DFT results

Formula & Space group & Case & Functional & Remark & ΔH$_{f}$ [eV atom⁻¹] \\
\hline
Nb$_{3}$WMo$_{2}$ & Cmmm & - & MACE-MPA-0 (machine-learned potential) & - & -0.1 \\
V$_{2}$Sn$_{2}$SSe$_{7}$ & Cm & - & rVV10 & - & -0.4 \\
Zr$_{4}$Ag & I4/mmm & - & HSE06 & doubtful: it includes the strain energy of another functional's geometry & 0.0 \\
In$_{3}$GaAl$_{4}$SbAs$_{7}$ & Pm & - & rSCAN & doubtful: it includes the strain energy of another functional's geometry & -0.4 \\
InPd4BiSb2 & Imm2 & - & r2SCAN+SOC & doubtful: it includes the strain energy of another functional's geometry & -0.4 \\
Ca$_{5}$Au$_{4}$Ge & P4/mmm & - & HSE06 & doubtful: it includes the strain energy of another functional's geometry & -0.7 \\
CoPdPt$_{2}$Se$_{6}$ & R$\bar{3}$ & - & vdW-DF-C09 & - & -0.2 \\
Hf$_{2}$ZrS$_{4}$Se$_{2}$ & Cm & - & rVV10 & - & -1.6 \\
NbTa$_{3}$C$_{2}$ & C2/m & - & r²SCAN & - & -0.7 \\
TaPdTe$_{5}$ & Cmcm & two-dimensional structure, 1 layer & PET-OMAD-S (machine-learned potential) & doubtful: it includes the strain energy of another functional's geometry & -0.3 \\
Hf$_{2}$Pd$_{2}$Au & Cmcm & - & PBEsol & - & -0.7 \\
Pd$_{2}$Co$_{3}$NiSn$_{8}$ & P1 & - & r²SCAN & - & -0.1 \\